First-principles data

Q: What does r2SCAN give for CePaN2 [R-3m]?
A: The zz component of the N electric-field-gradient tensor in its principal axis system is 0.32 ×10²¹ V/m², the N-site field-gradient asymmetry parameter is 0.18, the magnitude of e²qQ/h at the N site is 0.160 MHz and the frequency of the uppermost N NQR line is 0.127 MHz.

Task: estimate the r2SCAN result for KNa4Cu3F12 [Im-3].
Answer: zz component of the K electric-field-gradient tensor in its principal axis system 0.00 ×10²¹ V/m², zz component of the Na electric-field-gradient tensor in its principal axis system 0.70 ×10²¹ V/m², Na-site field-gradient asymmetry parameter 0.00, magnitude of e²qQ/h at the Na site 1.77 MHz, frequency of the uppermost Na NQR line 0.884 MHz and zz component of the Cu electric-field-gradient tensor in its principal axis system -15.2 ×10²¹ V/m²

Q: What does r2SCAN give for Co4ZnAl5 [P4/mmm]?
A: The zz component of the Zn electric-field-gradient tensor in its principal axis system is -1.15 ×10²¹ V/m², the Zn-site field-gradient asymmetry parameter is 0.00, the magnitude of e²qQ/h at the Zn site is 3.38 MHz and the frequency of the uppermost Zn NQR line is 1.01 MHz.

Q: What does r2SCAN give for FrLaNb2O7 [P4/mmm]?
A: The zz component of the Nb electric-field-gradient tensor in its principal axis system is -6.26 ×10²¹ V/m², the Nb-site field-gradient asymmetry parameter is 0.00, the magnitude of e²qQ/h at the Nb site is 48.5 MHz and the frequency of the uppermost Nb NQR line is 8.08 MHz.